Simulation summary

r2SCAN shifted to the HSE06 gap predicts that SrSn₂F₆ (#15) has an index of refraction at 32° to the a-axis for a wavelength of 589 nm of 1.75, a n (E ∥ b, λ = 589 nm) of 1.78 and a RI at 589 nm (16° from the c axis) of 1.82. r2SCAN gives Ba₃Pd₂In₄ (#12) a ρ of 6.50 g cm⁻³. r2SCAN gives La5Mg3 (Cmmm) an average QTAIM atomic volume of La of 34.8 Å^3 and an average QTAIM atomic volume of Mg of 30.6 Å^3. r2SCAN gives W₂IrB₂ (#127) a cell volume per atom of 11.3 Å³ per atom.